Computed values

[r2SCAN] Hf2RuSi2 (space group C2/m): interband imaginary permittivity ε″ at 3 eV = 15, interband imaginary permittivity ε″ at 5 eV = 10
[r2SCAN] divanadium nitride (space group Pbcn): interband imaginary permittivity ε″ at 0.5 eV = 66, interband imaginary permittivity ε″ at 0.75 eV = 49, interband imaginary permittivity ε″ at 1 eV = 43, interband imaginary permittivity ε″ at 1.25 eV = 35, interband imaginary permittivity ε″ at 1.5 eV = 33, interband imaginary permittivity ε″ at 2 eV = 28
[r2SCAN] Ru5CuAl6 (space group Immm): interband imaginary permittivity ε″ at 3 eV = 11, interband imaginary permittivity ε″ at 5 eV = 5.6
[r2SCAN] SrAg2In5 (space group Immm): interband imaginary permittivity ε″ at 3 eV = 11, interband imaginary permittivity ε″ at 5 eV = 2.5
[r2SCAN] ScTiIr (space group P-62m): interband imaginary permittivity ε″ at 3 eV = 16, interband imaginary permittivity ε″ at 5 eV = 10
[r2SCAN] Rh5Ir2Pt (space group I4/mmm): interband imaginary permittivity ε″ at 3 eV = 15, interband imaginary permittivity ε″ at 5 eV = 4.0
[r2SCAN] Sc3IrZn (space group Cmcm): interband imaginary permittivity ε″ at 3 eV = 8.6, interband imaginary permittivity ε″ at 5 eV = 11
[r2SCAN] SrPd2Au4 (space group I4/mmm): interband imaginary permittivity ε″ at 3 eV = 11, interband imaginary permittivity ε″ at 5 eV = 4.9
[r2SCAN] SrAg8In4 (space group I4/mmm): interband imaginary permittivity ε″ at 0.5 eV = 86, interband imaginary permittivity ε″ at 0.75 eV = 42, interband imaginary permittivity ε″ at 1 eV = 40, interband imaginary permittivity ε″ at 1.25 eV = 32, interband imaginary permittivity ε″ at 1.5 eV = 26, interband imaginary permittivity ε″ at 2 eV = 13
[r2SCAN] Ba4Au3In (space group Pmm2): interband imaginary permittivity ε″ at 3 eV = 4.8, interband imaginary permittivity ε″ at 5 eV = 5.6
[r2SCAN] Sr2Pd5Cu5 (space group Pmmm): interband imaginary permittivity ε″ at 0.5 eV = 23, interband imaginary permittivity ε″ at 0.75 eV = 25, interband imaginary permittivity ε″ at 1 eV = 25, interband imaginary permittivity ε″ at 1.25 eV = 25, interband imaginary permittivity ε″ at 1.5 eV = 22, interband imaginary permittivity ε″ at 2 eV = 14
[r2SCAN] LaRu2Al3 (space group Cmcm): interband imaginary permittivity ε″ at 0.5 eV = 78, interband imaginary permittivity ε″ at 0.75 eV = 57, interband imaginary permittivity ε″ at 1 eV = 38, interband imaginary permittivity ε″ at 1.25 eV = 28, interband imaginary permittivity ε″ at 1.5 eV = 23, interband imaginary permittivity ε″ at 2 eV = 13